DFT results

According to PBE0-D3(BJ)/SMD//B3LYP-D4, the GeF3-NHGe(OH)3 + HF2⁻ reaction in water (Ge–N cleavage, cluster model of an oxidized Ge nitride surface) (3 additional explicit water molecules, 1 M etchant, associative mechanism) (remark: this method missed its lab check; in ωB97M-V/SMD it lies below a neighboring minimum, so is no barrier from that side) has a relative Gibbs energy of TS2 (3 H transfers, 25 °C, separated reactants = 0) of -28.2 kJ/mol.
According to ωB97M-V/C-PCM//B3LYP-D4, the aqueous oxidation of the In-P bond of InCl2(H2O)-PH2 (a cluster model of InP) by H2O2 (3 further explicit waters, etchant at 1 mol/L, multistep oxidation) (remark: this method missed its lab check; includes the metal's uptake of water; the metal may hold too few waters) has a ΔG‡ of TS2 (In–O bond making with H transfer, 25 °C) measured from the separated reactants of 60.8 kJ/mol.
According to LC-ωPBE-D3(BJ)/SMD//B3LYP-D4, the aqueous cleavage of the Si-As bond of SiH2(OH)-AsH2 (a cluster model of arsenic-doped silicon) by acid hydrolysis with H3O⁺ (3 additional explicit water molecules, 1 M etchant, associative mechanism) (remark: this method missed its lab check; no saddle was found, so a constrained structure stands in for it; in ωB97M-V/SMD it lies below a neighboring minimum, so is no barrier from that side; probably too high, as the hydronium must stay beside the bond) has a ΔG(separated reactants → transition state 2) for forming the Si–O bond at 25 °C of 53.4 kJ/mol.
At the r²SCAN-D4/SMD//B3LYP-D4 level, aqueous etching of the Si-P bond in a Si(OH)3-PH2 cluster modelling P-doped silicon by anionic OH⁻ (3 additional explicit water molecules, 1 M etchant, associative mechanism) (remark: this method missed its lab check; in ωB97M-V/SMD it lies below a neighboring minimum, so is no barrier from that side) shows a Gibbs energy at 25 °C of the second transition state, where the silicon–phosphorus bond breaks, referenced to infinitely separated reactants of 9.0 kJ/mol.
At the r²SCAN-D4/SMD//B3LYP-D4 level, HF/HCl attack on the Si–O bond of Si(NH2)2(OH)–OSiH3 (SiON cluster model) in water (3 additional explicit water molecules, 1 M preassociated etchant, associative pathway) (remark: this method missed its lab check; in ωB97M-V/SMD it lies below a neighboring minimum, so is no barrier from that side) shows a ΔG(separated reactants → TS2) at 25 °C (H transfer) of -52.4 kJ/mol, a ΔG‡ of TS5 measured from the separated reactants (H-transfer step, 25 °C) of -93.9 kJ/mol and a ΔG_rel(TS6) vs. separated reactants, H transfer, 25 °C of -85.2 kJ/mol.
According to PBE0-D3(BJ)/SMD//B3LYP-D4, Si nitride Si-N scission by HF (Si(NHSiH3)2(NH2)-NHSiH3 cluster, aqueous phase) (3 additional explicit water molecules, 1 M etchant, associative mechanism) (remark: this method missed its lab check; in ωB97M-V/SMD it lies below a neighboring minimum, so is no barrier from that side) has a relative Gibbs energy of TS2 (2 H transfers, 25 °C, separated reactants = 0) of 18.5 kJ/mol.
According to LC-ωPBE-D3(BJ)/SMD//B3LYP-D4, the aqueous cleavage of the Si-O bond of Si(SiH3)3-OH (a cluster model of silicon) by acid hydrolysis with H3O⁺ (3 additional explicit water molecules, 1 M etchant, associative mechanism) (remark: this method missed its lab check; no saddle was found, so a constrained structure stands in for it; probably too high, as the hydronium must stay beside the bond) has a Gibbs energy at 25 °C of the second transition state, where the silicon–oxygen bond breaks, referenced to infinitely separated reactants of 74.2 kJ/mol.
According to PBE0-D3(BJ)/SMD//B3LYP-D4, the aqueous cleavage of the Si-O bond of Si(OSi(OH)3)2F-OSi(OH)3 (a cluster model of SiO2) by OH⁻ (3 additional explicit water molecules, 1 M etchant, associative mechanism) (remark: this method missed its lab check; in ωB97M-V/SMD it lies below a neighboring minimum, so is no barrier from that side) has a ΔG(separated reactants → TS2) at 25 °C (H transfer) of 0.2 kJ/mol.
According to LC-ωPBE-D3(BJ)/SMD//B3LYP-D4, HCl attack on a Ge(SiH3)3-OH cluster representing SiGe with Ge–O bond rupture in aqueous medium (3 additional explicit water molecules, 1 M preassociated etchant, associative pathway) (remark: this method missed its lab check; no saddle was found, so a constrained structure stands in for it) has a Gibbs energy at 25 °C of the second transition state, where the germanium–oxygen bond breaks, referenced to infinitely separated reactants of -7.0 kJ/mol.
According to LC-ωPBE-D3(BJ)/SMD//B3LYP-D4, Si–O bond cleavage in Si(OH)3-OSi(OSiH3)3 (a cluster model of SiO2) by HF2⁻ in aqueous solution (3 additional explicit water molecules, 1 M etchant, associative mechanism) (remark: this method missed its lab check; in ωB97M-V/SMD it lies below a neighboring minimum, so is no barrier from that side) has a ΔG(separated reactants → TS2) at 25 °C (H transfer) of 31.7 kJ/mol.
According to LC-ωPBE-D3(BJ)/SMD//B3LYP-D4, aq. Br2 oxidation of Ga(OH)2(H2O)-SbH2 (Ga-Sb bond, GaSb cluster model) (3 extra explicit H2O, [etchant] = 1 M, multistep oxidation pathway) (remark: this method missed its lab check; no saddle was found, so a constrained structure stands in for it; includes the metal's uptake of water; the metal may hold too few waters) has a ΔG(separated reactants → transition state 2) for forming the Sb–Br bond at 25 °C of -186.0 kJ/mol.
According to LC-ωPBE-D3(BJ)/SMD//B3LYP-D4, aq. Br2 oxidation of GeH2(OH)-SeGeH3 (Ge-Se bond, GeSe cluster model) (3 extra explicit H2O, [etchant] = 1 M, multistep oxidation pathway) (remark: this method missed its lab check; no saddle was found, so a constrained structure stands in for it) has a Gibbs energy of the second transition state relative to the separated reactants (Ge-O forms, Ge-Se breaks and Br-Br breaks, 25 °C) of 13.5 kJ/mol.